First-principles data

SnGeO$_{4}$ (P2$_{1}$/c) (+1% biaxial strain in the (001) plane) was studied in PET-OMat-S (machine-learned potential), where its atomic volume equals 11 Å^3/atom.